DFT results

| Compound | Symmetry | System | Functional | Remark | Result |
|---|---|---|---|---|---|
| gallium(II) selenide (GaSe) | - | tellurium substituting for selenium (site 1 of 3) in a sheet, 1 in 18 | PBEsol+D3(BJ) | - | electron affinity χ 3.73 eV |
| tin telluride (Sn5Te6) | C2/m, #12 | phosphorus substituting for tellurium (site 1 of 3), 1 in 18 | DFT-LDA | doubtful: it includes the strain energy of another functional's geometry | substitutional energy 0.84 eV |
| ZnGa2S2Te2 | P1, #1 | neutral sulfur monovacancy (site 2 of 2), 35-atom cell | r2SCAN meta-GGA | - | average outward displacement of the defect's nearest neighbors -0.069 Å; greatest distance moved by any host atom 0.672 Å |
| FrZnBi intermetallic | - | thin (11-20)-oriented layer, about 9 Å thick, with Sb for the outermost Bi | DFT (PBEsol) | - | average distance from each atom to its closest neighbor 2.935 Å; distance between the outermost atomic planes 7.612 Å; shortest interatomic distance between a substituted site and the remainder of the film 2.492 Å |
| InGaAlP3 | P21 | Tl substituting for In, 1 in 8 | evGW@r2SCAN | - | calculated widest DOS gap near the Fermi level E_F 2.171 eV; calculated highest occupied to lowest unoccupied eigenvalue gap 2.171 eV |
| barium calcium magnesium germanide (Ba2CaMgGe2) | Pmc2_1, #26 | - | r2SCAN meta-GGA | - | formation enthalpy -0.64 eV atom⁻¹ |
| In4GaAs5 | I-4m2 | neutral Ga-on-In antisite (site 1 of 2), 30-atom cell, from the pure elements | BEEF-vdW | doubtful: it includes the strain energy of another functional's geometry | formation energy -0.43 eV |
| ZrSe2Br2 | P-1, #2 | two-dimensional structure, 2 layers | PET-MAD-S 1.6+D3(BJ) (machine-learned potential) | - | cleaving energy 0.28 J/m² |
| Ca6LaTe8 | I4/mmm | neutral Ca vacancy, 30-atom cell, from the pure elements | HSE06 hybrid DFT | doubtful: it includes the strain energy of another functional's geometry | formation energy 6.34 eV |
| Y2VIr3 intermetallic | R-3m, #166 | - | r2SCAN meta-GGA | - | lattice constant a 5.561 Å; unit cell dimension c 11.91 Å |
| Zr4Rh4Sb3As | P-43m | - | GAM | - | bulk modulus B 125 GPa |
| SrMg5Se2S4 | C2, #5 | - | PET-OMAD-S (machine-learned potential) | - | v_t (polycrystal) 3.474 km s⁻¹; Debye temperature from elastic constants 423.7 K |